First-principles data

optB88-vdW//r²SCAN+rVV10 gives the reaction [C4H9O3P]H* + Mo(NtBu)2(NMe2)2 → [C4H9O3P]Mo(NtBu)2(NMe2)* + HNMe2 (Mo(NtBu)2(NMe2)2 = bis(tert-butylimido)bis(dimethylamido)molybdenum) at a full inhibitor layer of butylphosphonic acid (bound by BuPO3H2 + OH* → PC4H10O3* + H2O; 3.4 per nm²) on amorphous SiO₂ film surface with an areal OH density of 4.1/nm² (simulation cell cross-section 1.45 nm²) (remark: not checked against measurements; from a constrained structure, not a true saddle; one patch of a glass that a learned potential made; the slab has a lower form) a TS energy relative to separated reactants of -1.35 eV.